Simulation summary

Compound & Case & Theory & Remark & Result \\
\hline
amorphous Al2O3 on amorphous In3GaZn2O8 & Zn atom (bonded to 4 O at 1.92 to 2.20 Å; 2.9 Å from the defect's centre; 1.8 Å into the amorphous In3GaZn2O8 from the interface) at an In vacancy with added H (charge 0; 1.7 Å into the amorphous In3GaZn2O8 from the interface) in a stack & HSE06 ΔSCF & atoms' shifts narrowly missed their lab check; one small model of the interface & defect-induced shift in the Zn 2p binding energy of the same atom 0.10 eV \\
amorphous In-Zn-O with In:Zn = 1:3 & Zn atom (neighbours O at 1.92, 2.02 and 2.03 Å; H at 1.64 Å; nearest metal Zn at 2.74 Å; 1.64 Å from the defect) at interstitial H (charge -1; as H on metal; nearest metals Zn at 1.6 Å, Zn at 1.7 Å, Zn at 2.7 Å, In at 2.9 Å and Zn at 3.2 Å) & HSE06 ΔSCF on r²SCAN geometries & not checked against measurements; a learned potential made the glass; usually not the lowest form at this charge; includes a lasting rearrangement of the glass; without the cell's charged background, about 0.2 eV higher per unit of positive charge & Zn 2p chemical shift in binding energy, referenced to the average of all Zn sites in the defect-free film 0.13 eV \\